First-principles data

r2SCAN+rVV10 gives triclinic C12H14Cl2N6O4 (space group P-1, No. 2) a distance to the next valence band of 0.00 eV.
r2SCAN predicts that rhombohedral aluminum nitride (AlN) (space group R3m, No. 160) has a distance to the next valence band of 0.00 eV.
r2SCAN+rVV10 predicts that orthorhombic cesium potassium aluminum arsenide (CsK2AlAs2) (space group Ibam, No. 72) has a distance to the next valence band of 0.22 eV.
r2SCAN+rVV10 gives Rb3AlCl6 (space group P21/c) a distance to the next valence band of 0.00 eV.
r2SCAN gives SrHfN2 (space group I-42d) a distance to the next valence band of 0.00 eV.
r2SCAN gives orthorhombic Sr4NF5 (space group Immm, No. 71) a distance to the next valence band of 0.39 eV.
r2SCAN predicts that tetragonal beryllium selenide (BeSe) (space group P4_2/mnm, No. 136) has a distance to the next valence band of 0.00 eV.
r2SCAN predicts that tetragonal strontium lead molybdenum oxide (SrPbMo2O8) (space group I-4m2, No. 119) has a distance to the next valence band of 0.54 eV.
r2SCAN gives monoclinic magnesium dititanate (MgTi2O5) (space group C2/c, No. 15) a distance to the next valence band of 0.00 eV.
r2SCAN gives BaTaAsO6 (space group P312) a distance to the next valence band of 0.19 eV.
r2SCAN+rVV10 predicts that CsDySnI6 (space group P312) has a distance to the next valence band of 0.78 eV.
r2SCAN predicts that orthorhombic La2LuSbO7 (space group Imma, No. 74) has a distance to the next valence band of 0.32 eV.
r2SCAN predicts that monoclinic Ba2MgB2S6 (space group C2/m, No. 12) has a distance to the next valence band of 0.06 eV.
r2SCAN+rVV10 gives NaBaPS4 (space group P21/m) a distance to the next valence band of 0.09 eV.
r2SCAN+rVV10 predicts that monoclinic Sr4AsCl5 (space group C2/m, No. 12) has a distance to the next valence band of 0.24 eV.
r2SCAN+rVV10 gives rhombohedral cesium holmium sulfide (CsHoS2) (space group R-3m, No. 166) a distance to the next valence band of 0.00 eV.